Simulation summary

When iron(II) molybdate in Cmmm, No. 65 is calculated with r2SCAN+U, the net moment per magnetic atom from an unconstrained noncollinear calculation is 0.00 μB.
We ran r2SCAN+rVV10 on Mn2Au3Sb3 in Imm2 and found that its E_form is -0.15 eV per atom.
When Au1 Co1 Mn4 in P4₂/mmc, No. 131 is calculated with r2SCAN, the shear modulus G is 60 GPa and the elastic modulus (E) is 153 GPa.
We ran PBEsol+DMFT at 600 K with U = 4.2 eV and a fixed double counting on Hf1 Ni3 in Pm3̄m, No. 221 (u: 4.2, double counting: fixed, bands: pbesol, kelvin: 600) and found that its minimum of the magnetic-ion character at the VBM and at the CBM (DMFT, 0 if gapless or if the gap is set by a wide band) is 0.00 %.
We ran r2SCAN on the (105) surface of Hf3Zn2 in I4/mmm and found that its surface energy per unit area is 1.92 J m⁻².
We ran r2SCAN on La4H7 in P-43m and found that its shear modulus G is 33 GPa and its elastic modulus (E) is 83 GPa.
When a cesium germanium triiodide(012) slab in P2₁2₁2₁, No. 19 is calculated with r2SCAN, the surface energy per unit area is 0.09 J m⁻².
When the (40-1) surface of V4Rh in C2/m is calculated with r2SCAN, the surface energy per unit area is 2.78 J m⁻².
We ran r2SCAN+U on MnGa3O6 in P1 and found that its volume per atom is 9.8 Å^3/atom.
When Ga2TiS5 in P-3m1 is calculated with r2SCAN+rVV10, the net magnetization is 0.00 μB per atom.
When the (110) surface of CaNiGe2O6 in C2/c is calculated with r2SCAN, the ionization energy is 6.55 eV.
When Al2 Bi1 Rh2 in C2/m, No. 12 (spin polarisation off) is calculated with r2SCAN+rVV10, the volume per atom is 17.5 Å^3/atom.
We ran PBEsol on Ga3 Pd1 V4 in P4̄m2, No. 115 and found that its incompressibility is 163 GPa.
When Sc2 Se5 Si1 in Fddd, No. 70 is calculated with r2SCAN+rVV10, the volume per atom is 24.4 Å^3/atom.
We ran r2SCAN+rVV10 on chalcopyrite lithium indium sulfide and found that its shear modulus G is 17 GPa and its elastic modulus (E) is 46 GPa.
We ran HSE06 on Li1 Mn1 O4 Si1 in Pc, No. 7 and found that its calculated minimum direct band gap is 2.77 eV, its density ρ is 2.94 g/cm³ and its ΔE vs. competing phases is 163 meV per atom.